crystal & system & method & remark & result \\
\hline
thermal ALD of NiSi on Ni/Si-terminated NiSi(111) from Ni(dmap)2, then SiH3CH3 & doses: 10 Pa for 2 s then 100 Pa for 10 s, with 5 s purges, dmap: 1-dimethylamino-2-propoxide & a mean-field microkinetic model on optB88-vdW//rev-vdW-DF2 (worse than guessing on published processes) & this model missed its lab check; the precursor already loosens a ligand as it lands; the model has no sink for the precursor's carbon, so any that stays limits growth; saturation is unsure, as dense layers rebuild the surface; no growth of NiSi, with solid C favoured; that may be false, as this functional puts deposition too far uphill & net growth per cycle (GPC) of Ni at 300 °C 0.00 atoms/nm²; net growth per cycle (GPC) of Si at 300 °C 0.00 atoms/nm² \\
thermal atomic layer deposition of NiSi2 from NiCl2, followed by SiCl4 and then H2, on the Si-terminated NiSi2(111) surface & doses: 10 Pa for 2 s then 100 Pa for 10 s then 100 Pa for 10 s, with 5 s purges & a mean-field microkinetic model on rev-vdW-DF2 (worse than guessing on published processes) & this model missed its lab check; growth from the precursor alone may be false; some by-products' volatility is assumed; saturation is unsure, as dense layers rebuild the surface; by-products leave only because the model's crowding weakens their binding; unlimited, CVD-like growth from an endless supply of gas, off the film's composition, with solid NiCl2 favoured & net growth per cycle (GPC) of Ni at 300 °C 1.4 atoms/nm²; net growth per cycle (GPC) of Si at 300 °C 0.00 atoms/nm² \\
thermal ALD of Ni2Si on Ni-terminated δ-Ni2Si(100) (axes b < a < c) from NiCp(NO), then SiH3Cl & doses: 10 Pa for 2 s then 100 Pa for 10 s, with 5 s purges & a mean-field microkinetic model on optB88-vdW//rev-vdW-DF2 (worse than guessing on published processes) & this model missed its lab check; the precursor already loosens a ligand as it lands; the model has no sink for the precursor's carbon, so any that stays limits growth; some by-products' volatility is assumed; saturation is unsure, as dense layers rebuild the surface; no growth of Ni2Si, with solid SiC favoured; that may be false, as this functional puts deposition too far uphill; a gap in growth may be false, as a full layer can jam in the model & net growth per cycle (GPC) of Ni at 300 °C 0.00 atoms/nm²; net growth per cycle (GPC) of Si at 300 °C 0.00 atoms/nm²; net growth per cycle (GPC) of Ni at 400 °C 0.00 atoms/nm²; net growth per cycle (GPC) of Si at 400 °C 0.00 atoms/nm² \\